DFT results

We ran transition-state theory on r2SCAN+rVV10 on tricarbonyl(trimethylenemethane)ruthenium adsorbed on a full inhibitor layer of butyltrihydroxysilane (bound by Si(nBu)(OH)3 → SiC4H11O3* + ½ H2; 5.1 per nm²), less one molecule per cell, on clean Ru(0001) surface (1.57 nm² cell) (remark: not checked against measurements; the reference layer relaxed to a lower form; with estimated vibrations) and found that its log10 of the molecular desorption rate constant in s⁻¹ at 150 °C is 12.3.
We ran transition-state theory on optB88-vdW//r2SCAN+rVV10 on (cyclopentadienyl)tris(dimethylamido)hafnium adsorbed on α-cristobalite SiO2(101) with a surface Si-H density of 4.9 nm⁻² (1.63 nm² cell) (remark: not checked against measurements) and found that its log10 of the molecular desorption rate constant in s⁻¹ at 150 °C is 10.2, its log10 of the molecular desorption rate constant in s⁻¹ at 250 °C is 11.9 and its log10 of the molecular desorption rate constant in s⁻¹ at 350 °C is 13.0.
When (1-ethyl-1,4-cyclohexadiene)(ethylbenzene)ruthenium adsorbed on a full inhibitor layer of butanethiol (bound by BuSH → C4H9S* + ½ H2; 6.1 per nm²) on clean Cu(111) surface (1.48 nm² cell) is calculated with transition-state theory on optB88-vdW//r2SCAN+rVV10 (remark: not checked against measurements; with estimated vibrations), the log10 of the molecular desorption rate constant in s⁻¹ at 150 °C is 10.2, the log10 of the molecular desorption rate constant in s⁻¹ at 250 °C is 12.0 and the log10 of the molecular desorption rate constant in s⁻¹ at 350 °C is 13.1.
When tetrakis(dimethylamido)hafnium adsorbed on a full inhibitor layer of octylphosphonic acid (bound by OctPO3H2 + OH* → PC8H17O3* + H* + H2O; 5.0 per nm²), less one molecule per cell, on amorphous HfO2 with 6.7 OH per nm² (1.19 nm² cell) is calculated with transition-state theory on ωB97M-V//r2SCAN+rVV10 (remark: not checked against measurements; one patch of a glass that a learned potential made; the reference layer relaxed to a lower form; with estimated vibrations), the log10 of the molecular desorption rate constant in s⁻¹ at 150 °C is 10.6 and the log10 of the molecular desorption rate constant in s⁻¹ at 250 °C is 12.2.
When tricarbonyl(1,3-cyclohexadiene)ruthenium adsorbed on a full inhibitor layer of aniline (bound by aniline → C6H6N* + ½ H2; 4.5 per nm²), less one molecule per cell, on bare TiN(100) (1.78 nm² cell) is calculated with transition-state theory on r2SCAN+rVV10 (remark: not checked against measurements; with estimated vibrations), the log10 of the molecular desorption rate constant in s⁻¹ at 150 °C is 12.3.